formula; symmetry; functional; result
BaMgOS; P6₃mc; PBEsol+U+D4; "elastic constant C13 44.73 GPa; elastic constant C33 78.33 GPa; elastic constant C44 31.07 GPa; Poisson's ratio (Hill average) 0.317; longitudinal speed of sound in a polycrystal 4.840 km/s; transverse speed of sound in a polycrystal 2.506 km/s"
Ba₂CuSi; R3m; DFT (PBEsol); "elastic constant C13 5.77 GPa; elastic constant C33 30.28 GPa; elastic constant C44 1.28 GPa; Drude plasma energy (mean over directions) 2.719 eV; Drude plasma energy (in the basal plane) 2.867 eV; Drude plasma energy (along c) 2.395 eV"
BeMg₃Se₄; I-42m; DFT (PBEsol); "elastic constant C13 45.96 GPa; elastic constant C33 69.12 GPa; elastic constant C44 28.21 GPa; Poisson's ratio (Hill average) 0.333; longitudinal speed of sound in a polycrystal 4.811 km/s; transverse speed of sound in a polycrystal 2.407 km/s"
TaZn₂Sb; I-4m2; DFT (PBEsol); "elastic constant C13 74.60 GPa; elastic constant C33 259.2 GPa; elastic constant C44 66.53 GPa; Drude plasma energy (mean over directions) 2.667 eV; Drude plasma energy (in the basal plane) 2.883 eV; Drude plasma energy (along c) 2.171 eV"